Calculated properties

## gas-phase oxidative addition Ir(C2H4)Cp + Cl2 → Ir(C2H4)CpCl2
ωB97X-D3(BJ) results
net atomic charge of Ir in the product from Hirshfeld population analysis: 0.26 e